MgZnO₂ (Pmc21) with 12.5% of the Mg sites occupied by Nb (2.6×10²¹ cm⁻³), ordered alloy, neutral dopants in a periodic supercell, undoped r2SCAN lattice parameters, without SOC / HSE06 on r²SCAN geometries (remark: not checked against measurements) / folding-corrected band slope dE/dk at the Fermi surface relative to the undoped band's 1.02 / band-unfolding weight on the Fermi surface 96 % / Nb-derived fraction of the band at the Fermi level EF 2.6 % / percentage contribution of the replaced atom to the undoped band at the Fermi level 1.1 %
4H-SiC (P63mc) with Al on 0.781% of the C sites (3.8×10²⁰ cm⁻³), periodic array of neutral dopants, site beside 4 Si (quasi-cubic), at the undoped r2SCAN lattice, site symmetry 3m, no spin-orbit coupling / r²SCAN (remark: not checked against measurements; another form is close in energy, and other methods may prefer it) / ratio of doped to undoped valence-band velocity, folding-corrected, at the level for one hole per dopant 0.98 / Bloch spectral weight retained by the unfolded valence band at the level corresponding to one hole per dopant 84 % / Al contribution to the valence band at the one-hole-per-dopant level 0.1 % / share of the band on the replaced atom before doping, valence band, at the level that one hole per dopant would reach 0.6 %
bulk SiGe (F-43m) in which 0.926% of the germanium sites are occupied by nitrogen (impurity density 2.2×10²⁰ cm⁻³), long-range-ordered alloy, periodic impurities in the neutral charge state, lattice vectors from r2SCAN before doping, defect point group 3m, SOC off / r²SCAN (remark: not checked against measurements) / relative conduction band velocity at EF assuming one electron per dopant (doped over undoped, with the dopant-array band-folding correction) 0.89 / unfolded conduction band (CB) weight at the Fermi level for an electron density equal to the dopant density 86 % / N-derived fraction of the conduction band (CB) at the nominal Fermi level for one electron per impurity 0.4 % / pre-doping CB weight on the replaced atom at EF for 1 e⁻ per dopant 0.5 %
MgZnO₂ (Pmc21) with 12.5% of the Zn sites occupied by Si (2.6×10²¹ cm⁻³), ordered alloy, charge-neutral dopants repeated periodically, cell at the pristine-host r2SCAN lattice, dopant site symmetry m (Cs), spin-orbit omitted / r²SCAN (remark: not checked against measurements; the host is distorted throughout the cell) / relative conduction band velocity at EF assuming one electron per dopant (doped over undoped, with the dopant-array band-folding correction) 0.77 / unfolded conduction band (CB) weight at the Fermi level for an electron density equal to the dopant density 63 % / Si-derived fraction of the conduction band (CB) at the nominal Fermi level for one electron per impurity 2.6 % / pre-doping CB weight on the replaced atom at EF for 1 e⁻ per dopant 3.9 %
bulk GaP (F-43m) in which 1.56% of the phosphorus sites are occupied by silicon (impurity density 3.9×10²⁰ cm⁻³), neutral dopants arranged periodically, fixed undoped r2SCAN cell, without spin-orbit interaction / TASK on r²SCAN geometries (remark: not checked against measurements) / folding-corrected band slope dE/dk at the Fermi surface relative to the undoped band's 0.91 / band-unfolding weight on the Fermi surface 78 % / Si-derived fraction of the band at the Fermi level EF 5.9 % / percentage contribution of the replaced atom to the undoped band at the Fermi level 1.2 %
bulk GaSb (F-43m) in which 3.12% of the gallium sites are occupied by beryllium (impurity density 5.5×10²⁰ cm⁻³), neutral dopant repeated periodically, cell clamped at the dopant-free r2SCAN+rVV10 lattice, SO coupling ignored / r²SCAN (remark: not checked against measurements) / folding-corrected band slope dE/dk at the Fermi surface relative to the undoped band's 0.99 / band-unfolding weight on the Fermi surface 99 % / Be-derived fraction of the band at the Fermi level EF 0.6 % / percentage contribution of the replaced atom to the undoped band at the Fermi level 0.7 %
InGaZnO4 (R3m) with B on 25% of the Zn sites (3.1×10²¹ cm⁻³), crystal with Ga and Zn in separate layers, periodic array of neutral dopants, at the undoped r2SCAN lattice, site symmetry m, no spin-orbit coupling / r²SCAN (remark: not checked against measurements; the host is distorted throughout the cell; another form is close in energy, and other methods may prefer it) / folding-corrected band slope dE/dk at the Fermi surface relative to the undoped band's 0.96 / band-unfolding weight on the Fermi surface 86 % / B-derived fraction of the band at the Fermi level EF 0.6 % / percentage contribution of the replaced atom to the undoped band at the Fermi level 1.9 %
ZnO (P63mc) with Ge on 6.25% of the Zn sites (2.6×10²¹ cm⁻³), periodic array of neutral dopants, at the undoped r2SCAN lattice, site symmetry m, no spin-orbit coupling / HSE06 on r²SCAN geometries (remark: not checked against measurements) / relative conduction band velocity at EF assuming one electron per dopant (doped over undoped, with the dopant-array band-folding correction) 0.86 / unfolded conduction band (CB) weight at the Fermi level for an electron density equal to the dopant density 67 % / Ge-derived fraction of the conduction band (CB) at the nominal Fermi level for one electron per impurity 5.9 % / pre-doping CB weight on the replaced atom at EF for 1 e⁻ per dopant 2.7 %